When the Mg-O pair (Mg_Zn–O_i) in GaInO4Zn in P2/m (Ga and Zn ordered in rows, charge +2, atom: In with 6 O at 2.06 to 2.37 Å, 2.3 Å from the defect) is calculated with r2SCAN ΔSCF (remark: such values missed their lab check, which had only other elements), the In 3d XPS chemical shift vs. the equivalent site in the defect-free crystal is 0.90 eV, the In 3d binding energy minus its site-averaged value in the defect-free lattice is 0.88 eV, the initial-state contribution to the In 3d core-level shift relative to the same site in the perfect crystal is 0.95 eV and the final-state term of the In 3d CLS (referenced to the equivalent site in the defect-free bulk) is -0.05 eV.